First-principles data

Compound & Case & Theory & Remark & Work of separation for cleavage within the CoSi, with its interfacial layer left attached [J m-2] \\
\hline
coincidence interface of B20 CoSi(001) with N-terminated TiN(111) & 6:15 supercell match, relative rotation 0°, with the strain (1.5% and -2.4%) applied to TiN & PBEsol & not checked against measurements; an idealized interface; the interface was relaxed in a higher electronic state; its electronic or magnetic state is unsure & 4.14 \\